Calculated properties

Formula  Symmetry  System  Method  Remark  Result
In3PAsSb  P-4m2, #115  neutral P self-interstitial, pure-element reservoirs, 24-atom supercell  MS-B86bl  doubtful: it includes the strain energy of another functional's geometry  defect formation enthalpy ΔHf 2.23 eV
SrLaCo  Cmcm  (100) surface, 3.9 Å film  PET-OMat-S (machine-learned potential)  doubtful: a label or description may not fit the structure that was computed  surface formation energy 0.36 J/m²
Mo2Rh5Co  Amm2, #38  neutral Mo on the Rh site (site 2 of 3), 32-atom host supercell  DFT-r2SCAN  -  D(E) averaged from about 0.4 eV below to about 0.4 eV above EF 0.675 states/eV per atom; spin polarization around the Fermi energy 2.62 %; net spin magnetic moment per cell 5.851 μB; maximum site-projected spin moment 1.672 μB
BaSrPtO3  C2/m, #12  P on the O site (site 2 of 3), sublattice concentration 1/18  DFT-r2SCAN  -  net spin magnetic moment per cell 1 μB; maximum site-projected spin moment 0.321 μB